Computed values

DD-r2SCAN gives a substitutional titanium impurity at the molybdenum site in 2H-molybdenum disulfide (total magnetization (μB): 0 for q = 0, 1 for q = -1) a mass-weighted displacement ΔQ between the charge states (0/-1) of 0.25 amu^½ Å and a largest displacement of an atom between the charge states (0/-1) of 0.01 Å.
HSE06 hybrid DFT predicts that a substitutional fluorine impurity (F_O) in amorphous InGaZnO4 (arithmetic mean of 3 sites, each with 2 In and 1 Ga adjacent to the defect anion, EF at the CB edge, μ set by ½F2 and ½O2) (remark: a learned potential made the glass; not checked against measurements; some sites trap no further electrons) has a formation energy (charge +1) of -0.89 eV.
RPBE//rev-vdW-DF2 predicts that SiHOC(CH3)(CHC(CH3)(O)) adsorbed on the Ir(100) surface (remark: the same calculation in rev-vdW-DF2 missed its lab check) has a formation energy (against CH4(g), H2O(g), SiH4(g) and H2(g)) of 4.14 eV.
r2SCAN+rVV10 predicts that a gain peak (mostly the symmetric C-H stretch of CH3 bonded to N) in the infrared difference spectrum (after less before, reacting groups only, field normal to the surface, 20 cm-1 line width) of the step Ta(NMe2)5 → Ta(NMe2)4* + NMe2* on adsorbate-free Ru(0001) (in-plane cell area of 1.0 nm²) (remark: not checked against measurements; the product may have lower forms) has an infrared intensity gained (per cell, as that of one line of the same height) of 170 km/mol.
HSEsol gives a complex of a substitutional hafnium impurity at the aluminum site and a substitutional strontium impurity at the lanthanum site in rhombohedral lanthanum aluminate (R-3c) (lowest formation energy configuration for each q) (remark: one charge would lose its carrier to a band; not checked against measurements) a transition level above valence band (+2/+1) of 0.00 eV.
HSE06-D3(BJ)//r2SCAN+rVV10 predicts that the reaction Sn (adatom) + Ga (top layer) → Sn (top layer) + Ga (adatom) (incorporation of an adatom) on clean GaSb(110) (1.58 nm² cell) (remark: not checked against measurements) has an incorporation energy (negative if favourable) of -0.13 eV.
ωB97M-V//r2SCAN+rVV10 gives N2H4 on fluorinated m-ZrO2(-111), surface F density 18.0 × 10¹⁴ cm⁻² (molecularly adsorbed at 0.75 per nm²) (remark: not checked against measurements; the surface is metastable, as it has a lower form; a bond of the surface opens) an adsorption energy (negative if bound) of -1.47 eV.
HSE06 hybrid DFT gives vanadium (V, which isn't a vacancy) on Ti's site in rutile TiO2 (P42/mnm) (charge -1, spin 1, about D2h symmetry, nucleus: O with 2 Ti at 1.91 to 1.93 Å and 1 V at 2.00 Å, 2.0 Å from the atom with the most spin, mean of 2 alike) a principal ¹⁷O hyperfine value (smallest in size) of 1.38 MHz, a principal ¹⁷O hyperfine value (middle in size) of 2.78 MHz, a principal ¹⁷O hyperfine value (largest in size) of 5.13 MHz and a core-polarization part of the isotropic ¹⁷O hyperfine coupling of -0.73 MHz.